First-principles data

At the derived from HSE06, and from the study of self-trapping (r2SCAN, with the carrier's self-interaction removed), with any spin-orbit correction level, rhombohedral La₃ScO₆ (No. 148) shows a calculated bandgap with any SOC correction, minus the depth of the hole polaron level of 4.06 eV.
According to derived from HSE06, and from the study of self-trapping (r2SCAN, with the carrier's self-interaction removed), with any spin-orbit correction, triclinic La₂B₄O₉ (No. 2) has a calculated bandgap with any SOC correction, minus the depth of the hole polaron level of 4.72 eV.
At the derived from HSE06, and from the study of self-trapping (r2SCAN+rVV10, with the carrier's self-interaction removed), with any spin-orbit correction level, AgZn2BO4 (I-42m) shows a calculated bandgap with any SOC correction, minus the depth of the hole polaron level of 0.96 eV.
At the derived from HSE06, and from the study of self-trapping (r2SCAN, with the carrier's self-interaction removed), with any spin-orbit correction level, andalusite-type Al₂GeO₅ shows a calculated bandgap with any SOC correction, minus the depth of the hole polaron level of 3.04 eV.
At the derived from HSE06, and from the study of self-trapping (r2SCAN, with the carrier's self-interaction removed), with any spin-orbit correction level, monoclinic K₂SnSe₃ (No. 14) shows a calculated bandgap with any SOC correction, minus the depth of the hole polaron level of 1.52 eV.
According to derived from HSE06, and from the study of self-trapping (r2SCAN+rVV10, with the carrier's self-interaction removed), with any spin-orbit correction, orthorhombic thallium metavanadate (TlVO₃) (No. 57) has a calculated bandgap with any SOC correction, minus the depth of the hole polaron level of 1.91 eV.
According to derived from HSE06, and from the study of self-trapping (r2SCAN, with the carrier's self-interaction removed), with any spin-orbit correction, ilmenite zinc metastannate has a calculated bandgap with any SOC correction, minus the depth of the hole polaron level of 2.27 eV.
At the derived from HSE06, and from the study of self-trapping (r2SCAN, with the carrier's self-interaction removed), with any spin-orbit correction level, tetragonal KCuO (No. 139) shows a calculated bandgap with any SOC correction, minus the depth of the hole polaron level of 2.36 eV.
According to derived from HSE06, and from the study of self-trapping (r2SCAN, with the carrier's self-interaction removed), with any spin-orbit correction, wurtz-stannite Li₂CdGeS₄ has a calculated bandgap with any SOC correction, minus the depth of the hole polaron level of 2.63 eV.
According to derived from HSE06, and from the study of self-trapping (r2SCAN+rVV10, with the carrier's self-interaction removed), with any spin-orbit correction, orthorhombic oxygen difluoride (OF₂) (No. 62) has a calculated bandgap with any SOC correction, minus the depth of the hole polaron level of 4.62 eV.